First-principles data

With HISS, we obtain for a substitutional Al impurity at the Zn site complexed with a Ga-site vacancy in Ga1 In1 O4 Zn1 in P2/m, No. 10 (ordered cations, spin moment of 1 μB in the -1 charge state and 0 μB in the -2 charge state) (remark: one charge is never the lowest (negative U); the same atoms are lower as another defect; such values missed their lab check) a vertical optical emission energy, conduction band to defect, charge -1 before capture of 0.57 eV, a vertical photoionization energy for electron emission from charge state -2 of 3.33 eV, a vertical emission energy for radiative capture of a hole by the defect in charge state -2 of 0.71 eV and a vertical optical ionization energy, hole to the valence band, initial charge state -1 of 3.47 eV. Calculations on a substitutional W impurity at the Hf site complexed with a H interstitial in monoclinic HfO$_{2}$ (spin-polarized, total moment 2 μB at charge state -1 and 1 μB at charge state -2, not the lowest-energy structure but a metastable one at charge state -1) with HISS (remark: the host also self-traps holes; such values missed their lab check) yield a vertical emission energy for radiative capture of a hole by the defect in charge state -2 of 4.00 eV. With DD-r2SCAN, we obtain for As on O's site in alpha-Al2O3 in R-3c (net spin 1 μB at charge 0 and 0 μB at charge -1) (remark: such values missed their lab check) a vertical optical emission energy, conduction band to defect, charge 0 before capture of 3.19 eV, a vertical photoionization energy for electron emission from charge state -1 of 5.64 eV, a vertical emission energy for radiative capture of a hole by the defect in charge state -1 of 4.51 eV and a vertical optical ionization energy, hole to the valence band, initial charge state 0 of 6.96 eV. With DD-r2SCAN, we obtain for a substitutional Au impurity at the Si site in zinc-blende Si$_{0.5}$Ge$_{0.5}$ (alloy with ordered site occupancy, spin-only moment 0 μ_B at charge state -1, 1 μ_B at charge state -2) (remark: the spin is unsure; the same atoms are lower as another defect; such values missed their lab check) a vertical optical emission energy, conduction band to defect, charge -1 before capture of 0.06 eV, a vertical photoionization energy for electron emission from charge state -2 of 0.25 eV, a vertical emission energy for radiative capture of a hole by the defect in charge state -2 of 0.85 eV and a vertical optical ionization energy, hole to the valence band, initial charge state -1 of 1.04 eV.